Mo4As3P (C2) (+1% biaxial strain in the (100) plane) was studied in PET-OMat-S (machine-learned potential), where its volume equals 16.1 Å³ per atom.
Ge2MgO6Zn (Pmc21) was studied in SevenNet-l3i5+D3(BJ) (machine-learned potential), where its volume equals 9.4 Å³ per atom.
Al4As2PSb (Pm) was studied in DFT (PBEsol), where its hole mass (harmonic mean over directions) equals 0.279 m_e, its shear modulus (Hill average) equals 35.95 GPa and its Young's modulus (Hill average) equals 91.98 GPa.
Within DFT (PBEsol), NiSi2 (Fm-3m) is found to have a lattice constant a of 5.389 Å, a density of 4.874 g/cm³ and a mean distance to the nearest neighbour of 2.334 Å. Experiment gives it a = 5.395 Å (fluorite) and a density of 4.83 g/cm³ (cubic, 298 K).